PET-OMat-S (machine-learned potential) gives the (11-20) surface of SrFeO6I in P312 (film thickness 10.4 Å) (remark: not the ground state) a surface energy of 1.12 J/m2.

HSEsol gives the (001) surface of Pt2AuAg8 in C2/m (18.3 Å film) (remark: doubtful: it includes the strain energy of another functional's geometry) a surface energy of 1.52 J/m2.